First-principles data

| Crystal | System | Method | Remark | Result |
|---|---|---|---|---|
| Ru(0001) (clean surface) | reaction MoO2Cl2 → MoO2Cl* + Cl* at a full inhibitor layer of pyridine (bound by pyridine → pyridine*; 2.5 per nm²), A = 1.57 nm² per cell | optB88-vdW//r²SCAN+rVV10 | not checked against measurements; the inhibitors move aside, over an unknown barrier | ΔE_rxn (separated reactants → adsorbed products) -2.78 eV |
| Mo(110) (clean surface) | reaction C5H7O2* + H2O → Hacac + OH* at a full inhibitor layer of acetylacetone (enol) (bound by Hacac → C5H7O2* + ½ H2; 3.3 per nm²), A = 1.54 nm² per cell | RPBE//r²SCAN+rVV10 | r2SCAN+rVV10 missed its lab check on layers' densities and losses; the reference surface relaxed to a lower form | ΔE_rxn (separated reactants → adsorbed products) 0.97 eV; E(separated products) − E(separated reactants) -0.43 eV; ΔE, separated reactants → separated products, annealed surface -1.24 eV; desorption energy of the gaseous by-product -1.40 eV |